Calculated properties

Kwant, on bands from HSE06 with spin-orbit coupling gives Sr2Sn (Pnma) (plane: (1 0 0), donors: 5, acceptors: 5, bias: 0.3, permittivity: 101.0) (remark: with a chosen permittivity of 101) a tunnelling current at a reverse bias of 0.3 V of 2.18 log₁₀ of A/cm², a zero-bias tunneling resistance of -1.1 log₁₀ of Ω cm² and a forward peak current density of the tunnel junction of -0.8 log₁₀ of A/cm².